Computed values

one Na atom on defective free-standing monolayer 1H-MoS2 (a single V_S in the upper face) under 4% biaxial tension, as-landed position, atom supplied from below by r²SCAN+rVV10 → electrons lost by Na according to Bader charge analysis 0.91 e, Hirshfeld atomic spin moment, Na 0.00 Bohr magnetons, total spin moment of the cell 1 Bohr magnetons, minimum Na–S separation 2.75 Å, minimum Na–Mo separation 3.43 Å